Simulation summary

Si-I, substitutional Bi atom paired with a substitutional Se atom, charge 0, spin 1/2, about C3v symmetry, nucleus: Si with 4 Si at 2.35 to 2.36 Å, 3.85 Å from the atom with the most spin, mean of 3 alike | HSE06 (remark: probably depends on the cell's size; the isotropic part lacks core polarization) | ²⁹Si principal hyperfine coupling constant (smallest in magnitude): -12.7 MHz | intermediate-magnitude principal value of the ²⁹Si hyperfine tensor: -12.8 MHz | silicon-29 hyperfine interaction along the principal axis of strongest coupling: -15.1 MHz
4H-SiC (space group P63mc), Ga on Si's site next to O on C's site, 4H polytype, charge 0, spin 1/2, on the hexagonal site of Si and the quasi-cubic site of C, about C1 symmetry, nucleus: Si with 4 C at 1.88 to 1.89 Å, 2.9 Å from the atom with the most spin | HSE06 (remark: the isotropic part lacks core polarization) | ²⁹Si principal hyperfine coupling constant (smallest in magnitude): -29.8 MHz | intermediate-magnitude principal value of the ²⁹Si hyperfine tensor: -30.8 MHz | silicon-29 hyperfine interaction along the principal axis of strongest coupling: -34.1 MHz